* Mo((CH3)3CN)2Cl2(ads) → Mo((CH3)3CN)2Cl(ads) + Cl(ads) on the Mo(110) surface precovered with 11.4 O atoms per nm², 1.75 nm² cell: harmonic transition-state theory on r²SCAN+rVV10//rev-vdW-DF2 (remark: the same calculation in rev-vdW-DF2 missed its lab check on clean surfaces' barriers; the layer has a lower arrangement that the search missed; the barrier may be too high, as the path starts above the reactants' lowest state; the layer rearranges into a higher form than its reference, and a lower one may exist; may be too fast, as any rise to the separated fragments isn't counted) log10 of the reactive uptake coefficient at 300 °C, excluding site blocking by the layer 0.0
* the reaction Ir(acac)(CO)2* → Ir(CO)2* + acac* on Ir(211) precovered with 4.4 Al per nm², 1.82 nm² cell, acac: acetylacetonate: harmonic transition-state theory on optB88-vdW//rev-vdW-DF2 (remark: the same calculation in rev-vdW-DF2 missed its lab check on clean surfaces' barriers; no saddle, as the path falls straight to the products; may be too fast, as any rise to the separated fragments isn't counted) common logarithm of the reaction probability per molecule striking the surface from the gas at 300 °C 0.0